Within GGA-PBEsol, a (010)-oriented surface of Y₆SbTe₃S₂ in #12 (6.2 Å film) is found to have a work function of 2.8 eV. Within HSE, BaSr3O4 in Amm2 (remark: doubtful: two programs disagree under PBEsol) is found to have a volume of 24 Å³/atom. Within HSE, the (100) surface of W3CrB4 in Imm2 (7.7 Å film) (remark: doubtful: it includes the strain energy of another functional's geometry) is found to have a surface energy of 4.0 J/m2. A V_Pd× center (next to 9 Pd and 3 Rh) in RhPd₄ in #166 (35-atom cell) was studied in GGA-PBEsol, where its density of states within about 0.4 eV of the Fermi level equals 1.636 states/eV per atom. Sn4Cd3HgS8 in P-3m1 was studied in r²SCAN, where its volume equals 26 Å³/atom. A neutral F interstitial in Tl2CrFeF6 in I4/mmm (30-atom cell) was studied in PBEsol+DMFT, where its largest lasting moment of a d shell in the paramagnet equals 3.918 μB and its largest instantaneous moment of a d shell equals 3.950 μB. A Ta_W center in ZnWN₂ in #186 (1 in 8) was studied in PET-OMat-S (machine-learned potential), where its substitution energy equals -0.9 eV. Within optB86b-vdW, a (112̄0)-oriented surface of AgZn₂Ga in #160 (8.7 Å film) is found to have a work function of 4.3 eV. Within SG4, a Sn_Ga center in BaAu₂GaGe in #67 (1 in 6) (remark: doubtful: it includes the strain energy of another functional's geometry) is found to have a substitution energy of -0.1 eV. Pt substituting for Ag in Y2RuAgC in P4/mmm (1 in 6) was studied in HSE, where its density of states within about 0.4 eV of the Fermi level equals 0.395 states/eV per atom. MgIrGe in #189 was studied in GGA-PBEsol, where its energy of formation equals -0.4 eV/atom. Within GGA-PBEsol, a V_O× center (next to 1 Nb and 2 Ti) in HfNbTi₂O₈ in #71 (36-atom cell) is found to have a density of states within about 0.4 eV of the Fermi level of 0.434 states/eV per atom, a spin polarisation near the Fermi level of 10.15 %, a net spin moment of the cell of 0.997 μB and a largest spin moment on one atom of 0.100 μB.